## GaHg₃Sr [I4mm], [100] axis strained uniaxially by -0.75%
HSEsol results
density of states within about 0.2 eV of the Fermi energy: 0.356 states/eV per atom
E(ε) − E(0): 0.348 meV atom⁻¹
σ (uniaxial, tension positive): -0.517 GPa

## Ge₃Mn₂S₂Se₃ [R3m], under 0.5 GPa pressure
DFT-PBEsol results
density of states within about 0.2 eV of the Fermi energy: 0.241 states/eV per atom
degree of spin polarisation around E_F: 29.29 %
largest local spin magnetic moment μ_spin: 4.263 Bohr magnetons

## HfSe₅TeTiZr [P1]
DFT (LDA) results
density of states within about 0.2 eV of the Fermi energy: 0.242 states/eV per atom

## CGaW₂ [P6₃/mmc]
WC results
density of states within about 0.2 eV of the Fermi energy: 0.540 states/eV per atom

## Br₂ErH [P6₃/mmc]
LDA (VWN) results
density of states within about 0.2 eV of the Fermi energy: 2.957 states/eV per atom
degree of spin polarisation around E_F: -96.50 %
largest local spin magnetic moment μ_spin: 2.734 Bohr magnetons

## tau-AlMn [P4/mmm]
AM05 results
density of states within about 0.2 eV of the Fermi energy: 0.559 states/eV per atom
average v_F: 4.554 10⁵ m/s
degree of spin polarisation around E_F: -41.56 %
largest local spin magnetic moment μ_spin: 2.246 Bohr magnetons
experiment: AlMn (τ, P4/mmm): ordered moment 1.94 μB (for Mn)

## NbPt2S2Se4 [P3m1]
rVV10 results
density of states within about 0.2 eV of the Fermi energy: 0.351 states/eV per atom
arithmetic mean of the Voigt and Reuss shear moduli: 25.49 GPa
VRH-averaged elastic modulus E: 64.29 GPa
elastic constant C11: 137.3 GPa
elastic constant C12: 42.00 GPa
elastic constant C13: 26.07 GPa

## BaGa₂IrRh [I4̄m2]
DFT-PBEsol results
density of states within about 0.2 eV of the Fermi energy: 0.318 states/eV per atom
arithmetic mean of the Voigt and Reuss shear moduli: 42.20 GPa
VRH-averaged elastic modulus E: 106.9 GPa
elastic constant C11: 157.3 GPa
elastic constant C12: 59.83 GPa
elastic constant C13: 49.57 GPa